Simulation summary

We ran DD-RSH-CAM on a W interstitial (W_i) in monoclinic hafnium dioxide (remark: a lower state may be missing; a further charge may be stable; this method missed its lab check) and found that its highest thermodynamically stable charge state is 6 e and its lowest stable net charge is 0.00 e.